Computed values

Within r2SCAN meta-GGA, a Ga atom (bonded to 4 O; 3.87 Å from the defect) (the lower in coupling of 2 such) at an O vacancy holding one H (charge -1; as H on metal; the missing O was bonded to 3 Ga; nearest metals Ga at 1.6 Å, Ga at 1.8 Å, Ga at 2.1 Å, Ga at 3.4 Å and Ga at 3.4 Å) in amorphous Ga-Zn-O with Ga:Zn = 5:1 (remark: such values missed their lab check; a learned potential made the glass; metals trap two of the electrons, and in HSE06 such forms are almost never as stable as charge +1) is found to have a quadrupole coupling C_Q of ⁷¹Ga of 8.0 MHz and a field-gradient asymmetry η of 0.77.
A Ga atom (bonded to 4 O at 1.83 to 1.84 Å) in amorphous InGaZnO_x (In/Ga/Zn molar ratio 1/3/2) (undefected host, quenched structure no. 2) was studied in HSE06 on r2SCAN geometries (remark: such values missed their lab check; a learned potential made the glass), where its quadrupole coupling C_Q of ⁷¹Ga equals 12.9 MHz.